Simulation summary

Within r2SCAN with HSE06 band edges, O vacancy in Mg2SiO4 [Cmc21] (site 4a at 0 0.29 0.64) (remark: further charges may be stable) is found to have a number of unpaired electrons per defect of charge +2 of 0.00, a number of unpaired electrons per defect of charge +1 of 1 and a number of unpaired electrons per defect of charge 0 of 0.00. Within r2SCAN with HSE06 band edges, the point defect v_O in tetragonal AgBiCr₂O₈ (silver bismuth chromium oxide) [#82] (8g (0.12, 0.24, 0.42)) (remark: further charges may be stable; By its imaginary polar vibration the perfect crystal would distort at 0 K, and these numbers are for the undistorted form) is found to have a number of unpaired electrons per defect of charge +2 of 0.00 and a number of unpaired electrons per defect of charge +1 of 1. The point defect Sb_Sn in monoclinic Zn₂Sn₂AsP₃ [#5] was studied in r2SCAN with HSE06 band edges, where its number of unpaired electrons per defect of charge +1 equals 0.00 and its number of unpaired electrons per defect of charge 0 equals 1. Within r2SCAN with HSE06 band edges, the point defect v_S in monoclinic Ga₂S₃ [#9] (site at 0.2 0.09 0.63, multiplicity 4, Wyckoff letter a) is found to have a number of unpaired electrons per defect of charge +2 of 0.00, a number of unpaired electrons per defect of charge 0 of 0.00, a number of unpaired electrons per defect of charge -1 of 1 and a number of unpaired electrons per defect of charge -2 of 0.00.